- Si at the Σ5 (210)[001] symmetric tilt grain boundary in fcc Ir, one solute atom per 0.83 nm²: DFT (r2SCAN) (remark: only its sign was checked against measurements; the fracture surfaces are metastable) Rice-Wang ΔW$_{sep}$ per solute, most favorable free-surface site on either side of the fracture (< 0 embrittling) -0.69 eV, work of separation with solute minus that without, per area (solute at the most stable site of either fracture surface) -0.13 J/m²